We ran r2SCAN-D4/SMD//B3LYP-D4 with 12 explicit outer waters on NH3 binding to [Ni(NH3)2(H2O)4]²⁺ in water (giving [Ni(NH3)3(H2O)3]²⁺ + H2O) (remark: the same calculation in ωB97M-V/SMD missed its lab check; the method's mean absolute error on like measurements is 1.9 log units) and found that its log₁₀ K_bind (25 °C) is 3.5.
We ran r2SCAN+rVV10 on Ti-doped zinc-blende Al0.75Sc0.25N (12.5% of cation sites) with 4.17% compensating cation vacancies (zero pressure, one Al28Sc12Ti6N48 SQS) and found that its effective coordination number of N is 3.6 and its mean N bond length is 1.934 Å.